DFT results

compound, space group, method, result
Ni7Zn6Ge2, Fd-3m, r²SCAN, Drude plasma frequency 3.21 eV; √⟨v_F²⟩ 3.35 ×10⁵ m/s; interconnect figure of merit ρλ 17.7 ×10⁻¹⁶ Ω m²
V₃WIr₄, No. 65, r²SCAN, "Drude plasma frequency 5.10 eV; √⟨v_F²⟩ 4.33 ×10⁵ m/s; interconnect figure of merit ρλ 9.03 ×10⁻¹⁶ Ω m²; ωp,min 3.99 eV; largest principal value of ωp 5.87 eV; ρλ along the most favorable axis 6.63 ×10⁻¹⁶ Ω m²"
BaCaLa₂In₄, No. 166, r²SCAN, "Drude plasma frequency 3.33 eV; √⟨v_F²⟩ 4.72 ×10⁵ m/s; interconnect figure of merit ρλ 22.9 ×10⁻¹⁶ Ω m²; ωp,min 3.17 eV; largest principal value of ωp 3.41 eV; ρλ along the most favorable axis 22.3 ×10⁻¹⁶ Ω m²"
FePt₆Ag, No. 123, r²SCAN, "Drude plasma frequency 5.69 eV; √⟨v_F²⟩ 4.88 ×10⁵ m/s; interconnect figure of merit ρλ 8.50 ×10⁻¹⁶ Ω m²; ωp,min 5.29 eV; largest principal value of ωp 5.88 eV; ρλ along the most favorable axis 7.95 ×10⁻¹⁶ Ω m²"
Y3WB7, Cmcm, r²SCAN, "Drude plasma frequency 1.47 eV; √⟨v_F²⟩ 2.90 ×10⁵ m/s; interconnect figure of merit ρλ 72.2 ×10⁻¹⁶ Ω m²; ωp,min 1.32 eV; largest principal value of ωp 1.71 eV; ρλ along the most favorable axis 54.6 ×10⁻¹⁶ Ω m²"
Sr₃Zn₂In, No. 65, r²SCAN, "Drude plasma frequency 4.49 eV; √⟨v_F²⟩ 6.01 ×10⁵ m/s; interconnect figure of merit ρλ 16.0 ×10⁻¹⁶ Ω m²; ωp,min 4.22 eV; largest principal value of ωp 4.89 eV; ρλ along the most favorable axis 13.7 ×10⁻¹⁶ Ω m²"
Ca₂GaBi₄, No. 139, r2SCAN+rVV10, "Drude plasma frequency 5.92 eV; √⟨v_F²⟩ 11.2 ×10⁵ m/s; interconnect figure of merit ρλ 16.9 ×10⁻¹⁶ Ω m²; ωp,min 2.98 eV; largest principal value of ωp 6.94 eV; ρλ along the most favorable axis 12.7 ×10⁻¹⁶ Ω m²"
Mg₆CuAg₅, No. 65, r²SCAN, "Drude plasma frequency 7.89 eV; √⟨v_F²⟩ 12.5 ×10⁵ m/s; interconnect figure of merit ρλ 10.2 ×10⁻¹⁶ Ω m²; ωp,min 7.64 eV; largest principal value of ωp 8.05 eV; ρλ along the most favorable axis 9.83 ×10⁻¹⁶ Ω m²"
VCrNiPt, No. 47, r²SCAN, "Drude plasma frequency 4.47 eV; √⟨v_F²⟩ 3.70 ×10⁵ m/s; interconnect figure of merit ρλ 9.92 ×10⁻¹⁶ Ω m²; ωp,min 3.91 eV; largest principal value of ωp 5.31 eV; ρλ along the most favorable axis 7.10 ×10⁻¹⁶ Ω m²"
La₂Zn, No. 62, r²SCAN, "Drude plasma frequency 1.70 eV; √⟨v_F²⟩ 2.30 ×10⁵ m/s; interconnect figure of merit ρλ 42.2 ×10⁻¹⁶ Ω m²; ωp,min 1.63 eV; largest principal value of ωp 1.79 eV; ρλ along the most favorable axis 39.2 ×10⁻¹⁶ Ω m²"
Ca₂LaAg₃, No. 65, r²SCAN, "Drude plasma frequency 4.34 eV; √⟨v_F²⟩ 5.33 ×10⁵ m/s; interconnect figure of merit ρλ 15.0 ×10⁻¹⁶ Ω m²; ωp,min 3.63 eV; largest principal value of ωp 4.80 eV; ρλ along the most favorable axis 13.4 ×10⁻¹⁶ Ω m²"
Sr₃Ni₂As₃, No. 63, r²SCAN, "Drude plasma frequency 1.79 eV; √⟨v_F²⟩ 2.90 ×10⁵ m/s; interconnect figure of merit ρλ 51.5 ×10⁻¹⁶ Ω m²; ωp,min 0.70 eV; largest principal value of ωp 2.90 eV; ρλ along the most favorable axis 22.2 ×10⁻¹⁶ Ω m²"
Sc₃CS₂, No. 71, r²SCAN, "Drude plasma frequency 4.04 eV; √⟨v_F²⟩ 6.02 ×10⁵ m/s; interconnect figure of merit ρλ 18.7 ×10⁻¹⁶ Ω m²; ωp,min 3.64 eV; largest principal value of ωp 4.61 eV; ρλ along the most favorable axis 15.3 ×10⁻¹⁶ Ω m²"
YZr₃, No. 63, r²SCAN, "Drude plasma frequency 2.98 eV; √⟨v_F²⟩ 3.76 ×10⁵ m/s; interconnect figure of merit ρλ 23.1 ×10⁻¹⁶ Ω m²; ωp,min 2.21 eV; largest principal value of ωp 3.38 eV; ρλ along the most favorable axis 18.4 ×10⁻¹⁶ Ω m²"
YbMgGe, No. 62, r²SCAN, "Drude plasma frequency 1.46 eV; √⟨v_F²⟩ 1.77 ×10⁵ m/s; interconnect figure of merit ρλ 47.1 ×10⁻¹⁶ Ω m²; ωp,min 1.18 eV; largest principal value of ωp 1.75 eV; ρλ along the most favorable axis 33.2 ×10⁻¹⁶ Ω m²"
Hf2AlB6, P6/mmm, r²SCAN, "Drude plasma frequency 5.45 eV; √⟨v_F²⟩ 8.65 ×10⁵ m/s; interconnect figure of merit ρλ 14.6 ×10⁻¹⁶ Ω m²; ωp,min 5.28 eV; largest principal value of ωp 5.54 eV; ρλ along the most favorable axis 14.2 ×10⁻¹⁶ Ω m²"
La₆RuRh, No. 148, r²SCAN, "Drude plasma frequency 2.34 eV; √⟨v_F²⟩ 2.83 ×10⁵ m/s; interconnect figure of merit ρλ 27.4 ×10⁻¹⁶ Ω m²; ωp,min 2.26 eV; largest principal value of ωp 2.48 eV; ρλ along the most favorable axis 24.3 ×10⁻¹⁶ Ω m²"
HfTa4Mo5, P4/mmm, r²SCAN, "Drude plasma frequency 6.70 eV; √⟨v_F²⟩ 5.74 ×10⁵ m/s; interconnect figure of merit ρλ 7.11 ×10⁻¹⁶ Ω m²; ωp,min 5.51 eV; largest principal value of ωp 7.22 eV; ρλ along the most favorable axis 6.10 ×10⁻¹⁶ Ω m²"
Hf2W4Al3C3, C2/c, r²SCAN, "Drude plasma frequency 2.16 eV; √⟨v_F²⟩ 2.43 ×10⁵ m/s; interconnect figure of merit ρλ 27.7 ×10⁻¹⁶ Ω m²; ωp,min 1.77 eV; largest principal value of ωp 2.51 eV; ρλ along the most favorable axis 20.9 ×10⁻¹⁶ Ω m²"
La₂Fe₄Co₁₃, No. 160, r²SCAN, "Drude plasma frequency 2.90 eV; √⟨v_F²⟩ 2.32 ×10⁵ m/s; interconnect figure of merit ρλ 21.0 ×10⁻¹⁶ Ω m²; ωp,min 2.85 eV; largest principal value of ωp 3.01 eV; ρλ along the most favorable axis 19.7 ×10⁻¹⁶ Ω m²"
BaMnGe, No. 129, r²SCAN, "Drude plasma frequency 0.63 eV; √⟨v_F²⟩ 2.00 ×10⁵ m/s; interconnect figure of merit ρλ 282 ×10⁻¹⁶ Ω m²; ωp,min 0.23 eV; largest principal value of ωp 0.75 eV; ρλ along the most favorable axis 200 ×10⁻¹⁶ Ω m²"
FeRuRhGa, No. 216, r²SCAN, Drude plasma frequency 4.65 eV; √⟨v_F²⟩ 5.49 ×10⁵ m/s; interconnect figure of merit ρλ 13.1 ×10⁻¹⁶ Ω m²; charge-current spin polarization Pj 70 %
Ag5Cl2F5, P-1, r²SCAN, "Drude plasma frequency 0.43 eV; √⟨v_F²⟩ 0.98 ×10⁵ m/s; interconnect figure of merit ρλ 298 ×10⁻¹⁶ Ω m²; ωp,min 0.22 eV; largest principal value of ωp 0.60 eV; ρλ along the most favorable axis 169 ×10⁻¹⁶ Ω m²"
Sc5ZrN6, C2/m, r²SCAN, "Drude plasma frequency 4.21 eV; √⟨v_F²⟩ 7.79 ×10⁵ m/s; interconnect figure of merit ρλ 21.9 ×10⁻¹⁶ Ω m²; ωp,min 4.12 eV; largest principal value of ωp 4.37 eV; ρλ along the most favorable axis 20.3 ×10⁻¹⁶ Ω m²"